DFT results

Task: estimate the MACE-MPA-0 (machine-learned potential) result for CrNbCN [#123] (remark: not the ground state).
Answer: min. optical phonon freq. at Γ (imag. as negative) -133.0 1/cm

Task: estimate the GGA-PBEsol result for Na3As-type trisodium phosphide.
Answer: min. optical phonon freq. at Γ (imag. as negative) 85.71 1/cm

Task: estimate the PBE+U+D3(BJ)-ATM result for ZnSn<sub>3</sub>O<sub>4</sub> [#107].
Answer: min. optical phonon freq. at Γ (imag. as negative) 79.55 1/cm

Task: estimate the SevenNet-l3i5 (machine-learned potential) result for Ga<sub>4</sub>P<sub>3</sub>As [#115] (biaxially strained by -0.8% in the (001) plane).
Answer: min. optical phonon freq. at Γ (imag. as negative) 74.21 1/cm

Task: estimate the LDA result for niobium mononitride (NbN) [#109].
Answer: min. optical phonon freq. at Γ (imag. as negative) 226.5 1/cm

Task: estimate the PBE+D3(BJ) result for Al4AsP3 [P-43m].
Answer: min. optical phonon freq. at Γ (imag. as negative) 118.1 1/cm

Q: What does MACE-MPA-0 (machine-learned potential) give for PSN (Pb<sub>2</sub>ScNbO<sub>6</sub>) [#38]?
A: The min. optical phonon freq. at Γ (imag. as negative) is 42.48 1/cm.

Q: What does GGA-PBE give for GaAlP2 [R3m]?
A: The min. optical phonon freq. at Γ (imag. as negative) is 82.14 1/cm.

Q: What does SevenNet-0 (machine-learned potential) give for KAgO [F-43m]?
A: The min. optical phonon freq. at Γ (imag. as negative) is -57.97 1/cm.

Q: What does MACE-MPA-0 (machine-learned potential) give for rutile germanium oxide [#136] (biaxially strained by +0.8% in the (001) plane)?
A: The min. optical phonon freq. at Γ (imag. as negative) is 159.7 1/cm.

Q: What does PET-OMAD-S (machine-learned potential) give for Ir6GeSi2 [P-6]?
A: The min. optical phonon freq. at Γ (imag. as negative) is -70.10 1/cm.

Q: What does GFN1-xTB (tight binding) give for Ge<sub>5</sub>Si<sub>3</sub> [#156] (-1.6% uniaxial deformation along [11-20])?
A: The min. optical phonon freq. at Γ (imag. as negative) is 46.82 1/cm.